Simulation summary

CsVBr<sub>3</sub> in P6<sub>3</sub>/mmc (bands: r2scan) was studied in constrained RPA (on r2SCAN's bands without spin), where its on-site Coulomb repulsion U in the frontier d bands from constrained RPA equals 4.2 eV, its J<sub>H</sub> (cRPA, frontier d bands) equals 0.43 eV, its U_cRPA/W for the frontier d states equals 1.93 and its energy needed to transfer an electron from one ion to another, normalized by its orbitals' broadening from hopping equals 3.73.